Computed values

1. Ge5SiN8 [I-4]: SevenNet-0 (machine-learned potential) K$_{0}$ 187 GPa
2. monoclinic ordered PtNiSi$_{0.5}$Ge$_{1.5}$ [Pm], neutral missing Pt atom (V$_{Pt}$) (next to 4 Ge, 4 Ni and 2 Si), 32-atom cell: DFT (r2SCAN) D(E) averaged from about 0.4 eV below to about 0.4 eV above E$_{F}$ 0.311 states/eV per atom
3. orthorhombic ordered Ta$_{0.5}$Nb$_{0.5}$N [Imm2], Hf incorporated on the Ta sublattice (Hf$_{Ta}$), 1 in 9: SCAN (remark: doubtful) net spin magnetic moment per cell 0.406 μ_B, maximum site-projected spin moment 0.030 μ_B
4. tetragonal ordered YSc$_{0.5}$In$_{0.5}$N$_{2}$ [I4/mmm], neutral missing Y atom (V$_{Y}$), 32-atom cell: DFT (LDA) (remark: doubtful: the moment doesn't fit the electron count, so bands are partly filled on this k-mesh) computed widest gap in the density of states around E$_{F}$ 0.318 eV, computed energy separation between the highest filled and lowest empty states 0.000 eV
5. (1 0 0)-oriented tetragonal Sc$_{2}$Se$_{2}$Te surface [I-4m2], 8.2 Å film: DFT-PBE computed band gap E$_{g}$ 0.3 eV
6. trigonal NNbTa [P3m1]: DFT-PBE D(E) averaged from about 0.4 eV below to about 0.4 eV above E$_{F}$ 0.430 states/eV per atom
7. Ga2Al3PSb4 [R3m]: DFT (r2SCAN) m$_{h}$* (harmonic average over directions) 0.148 m₀
8. Mg2CdO3 [P-3m1], (10-10) surface, 5.4 Å film: DFT-PBEsol E$_{vac}$ − E$_{CBM}$ 2.3 eV
9. monoclinic PdPtSe$_{3}$Te [P2$_{1}$]: rev-vdW-DF2 computed band gap E$_{g}$ 0.0 eV
10. platinum digermanide, (010) surface slab, about 12 Å thick, with Al for the outermost Ge: DFT-PBEsol mean nearest-neighbour distance 2.467 Å, vertical height h between the lowest and highest atoms 10.38 Å, distance from a substituent to the closest unsubstituted atom of the slab 2.439 Å
11. monoclinic CN$_{5}$NbTa$_{4}$W [Pm]: DFT-PBE theoretical density 12.98 g/cm³, mean nearest-neighbour distance 2.078 Å, lattice parameter along the a axis 5.212 Å, b-axis length 2.913 Å, unit-cell edge length c 9.123 Å, lattice parameter β (conventional cell) 90.01 deg
12. (1 1 0)-oriented alpha-elemental iron surface, 17.7 Å film: DFT (r2SCAN) D(E) averaged from about 0.2 eV below to about 0.2 eV above E$_{F}$ 0.858 states/eV per atom, spin polarisation in the vicinity of the Fermi level -69.12 %, maximum site-projected spin moment 2.949 μ_B
13. PtCuAl4 [P4/mmm], (101) surface, 10.1 Å film: DFT (r2SCAN) work function Φ 4.1 eV
14. (1 0 0)-oriented monoclinic Ge$_{2}$NbSi$_{2}$Ti surface [C2], 4.3 Å film: SevenNet-0 (machine-learned potential) surface energy 1.1 J/m^2
15. monoclinic AsGa$_{6}$P$_{5}$ [Cm], neutral missing Ga atom (V$_{Ga}$) (site 6 of 6), 36-atom cell, from the pure elements: SevenNet-0 (machine-learned potential) formation energy 1.7 eV
16. hexagonal CaPd$_{5}$ [P6/mmm], Na incorporated on the Ca sublattice (Na$_{Ca}$), under +1.6% of biaxial strain in the (0001) plane, 1 in 6: MACE-MPA-0 (machine-learned potential) substitution energy 2.2 eV
17. orthorhombic ordered PdGe$_{0.5}$Si$_{0.5}$ [Pmn2$_{1}$]: DFT-PBEsol D(E) averaged from about 0.2 eV below to about 0.2 eV above E$_{F}$ 0.265 states/eV per atom
18. PtCuO2 [Pmna], (110) surface, 6.6 Å film: DFT-PBEsol work function Φ 5.1 eV
19. cubic ordered Ta$_{0.25}$Nb$_{0.75}$C [Pm-3m]: DFT-PBEsol ΔE$_{f}$ -0.7 eV/atom
20. tetragonal ordered Ba$_{0.1}$Sr$_{0.1}$Ca$_{0.8}$ [P4/m], neutral Ca self-interstitial (Ca$_{i}$), 30-atom cell: DFT-PBEsol D(E) averaged from about 0.4 eV below to about 0.4 eV above E$_{F}$ 1.302 states/eV per atom
21. trigonal stannic oxide [P3$_{2}$21]: HSE06@PBE computed widest gap in the density of states around E$_{F}$ 3.358 eV, computed energy separation between the highest filled and lowest empty states 3.358 eV; vs experiment: SnO2 (rutile, P42/mnm): band gap 3.5 eV
22. trigonal InN$_{3}$Sc$_{2}$ [P-3m1]: DFT-PBE lattice parameter along the a axis 3.250 Å, unit-cell edge length c 7.857 Å, theoretical density 5.703 g/cm³, mean nearest-neighbour distance 2.270 Å, shortest nearest-neighbor distance 2.251 Å
23. indium metal, (001) surface slab, about 11 Å thick, with Sn for the outermost In: DFT (r2SCAN) (remark: doubtful: the k-mesh, or the interpolation on it, may be too coarse) D(E) averaged from about 0.2 eV below to about 0.2 eV above E$_{F}$ 0.461 states/eV per atom
24. orthorhombic Cs$_{4}$FP [Pmn2$_{1}$]: WC ΔE$_{f}$ -1.2 eV/atom